Calculated properties

## hexagonal SiC (space group P63/mmc)
PBEsol results
unit-cell parameter a: 2.852 Å
lattice constant c: 4.733 Å
ρ: 3.995 g/cc
average nearest-neighbor distance: 2.027 Å
smallest interatomic separation: 2.027 Å
experiment: SiC (4H, P63mc): density = 3.2 g/cm³

## rhombohedral Mg2TiGeO6 (space group R3)
PBEsol results
unit-cell parameter a: 5.017 Å
lattice constant c: 13.76 Å